Computed values

Calculations on an ordered monolayer of the carboxylic acid C13H26O2 (R-COOH → RCOO* + H*, R = dodecyl, H* on a surface anion) on unmodified RuO₂ (110) surface with optB88-vdW on rev-vdW-DF2 geometries (remark: not checked against measurements; r2SCAN+rVV10's magnetism here may be an artefact; a small difference, which magnifies errors; at one density or more, without spin, though the layer may be magnetic) yield a reaction energy ΔEr per molecule inserted into the monolayer (from 2.55 to 3.40 molecules/nm², negative if downhill) of -2.8 eV.
With r²SCAN+rVV10 on rev-vdW-DF2 geometries, we obtain for an ordered monolayer of the phosphonic acid C11H25O4P (R-PO(OH)2 → RPO3H* + ½ H2, R = 11-hydroxyundecyl) on unmodified TiN (100) surface (remark: not checked against measurements; a small difference, which magnifies errors) a reaction energy ΔEr per molecule inserted into the monolayer (from 3.20 to 3.74 molecules/nm², negative if downhill) of -5.0 eV and a reaction energy ΔEr per molecule inserted into the monolayer (from 3.74 to 4.48 molecules/nm², negative if downhill) of -4.6 eV.
Calculations on an ordered monolayer of the amine C12H27N (R-NH2 → RNH2*, R = dodecyl) on bare Ni(111) with BEEF-vdW on rev-vdW-DF2 geometries (remark: not checked against measurements; a small difference, which magnifies errors) yield a reaction energy ΔEr per molecule inserted into the monolayer (from 3.85 to 4.81 molecules/nm², negative if downhill) of -2.4 eV and a reaction energy ΔEr per molecule inserted into the monolayer (from 4.81 to 5.50 molecules/nm², negative if downhill) of 0.4 eV.
Calculations on an ordered monolayer of the silanetriol C18H40O3Si (O-H* + R-Si(OH)3 → O-Si(OH)2R* + H2O, R = octadecyl) on Si(111), with one OH on each top Si atom with r²SCAN+rVV10 on rev-vdW-DF2 geometries (remark: not checked against measurements; the silanes aren't cross-linked; a small difference, which magnifies errors) yield a reaction energy ΔEr per molecule inserted into the monolayer (from 3.13 to 3.91 molecules/nm², negative if downhill) of -1.5 eV.
With optB88-vdW on rev-vdW-DF2 geometries, we obtain for an ordered monolayer of the sulfonic acid C18H38O3S (R-SO3H → RSO3* + H*, R = octadecyl, H* on a surface anion) on uncoated rutile-phase TiO₂(110) (remark: not checked against measurements; sensitive to the slab's thickness; a small difference, which magnifies errors) a reaction energy ΔEr per molecule inserted into the monolayer (from 2.61 to 3.49 molecules/nm², negative if downhill) of -3.3 eV.
With r²SCAN+rVV10 on rev-vdW-DF2 geometries, we obtain for an ordered monolayer of the alcohol C18H38O (R-OH → RO* + H*, R = octadecyl, H* on a surface anion) on bare rutile SnO2(110) (remark: not checked against measurements; sensitive to the slab's thickness; a small difference, which magnifies errors; at one density or more, protons moved, so the layer isn't quite the equation's product) a reaction energy ΔEr per molecule inserted into the monolayer (from 3.11 to 4.66 molecules/nm², negative if downhill) of -2.4 eV.
With optB88-vdW on rev-vdW-DF2 geometries, we obtain for an ordered monolayer of the phosphonic acid C10H6F17O3P (R-PO(OH)2 → RPO3H* + H*, R = 1H,1H,2H,2H-perfluorodecyl, H* on a surface anion) on bare α-Al2O3(1-102) (remark: not checked against measurements; a small difference, which magnifies errors; at one density or more, protons moved, so the layer isn't quite the equation's product) a reaction energy ΔEr per molecule inserted into the monolayer (from 2.05 to 2.74 molecules/nm², negative if downhill) of -5.4 eV and a reaction energy ΔEr per molecule inserted into the monolayer (from 2.74 to 3.08 molecules/nm², negative if downhill) of -5.4 eV.
Calculations on an ordered monolayer of the phosphonic acid C4H11O3P (R-PO(OH)2 → RPO3H* + H*, R = butyl, H* on a surface anion) on bare tetragonal SrTiO3(001), SrO-ended with rev-vdW-DF2 (remark: not checked against measurements; a small difference, which magnifies errors; at one density or more, protons moved, so the layer isn't quite the equation's product) yield a reaction energy ΔEr per molecule inserted into the monolayer (from 3.30 to 4.95 molecules/nm², negative if downhill) of -2.5 eV.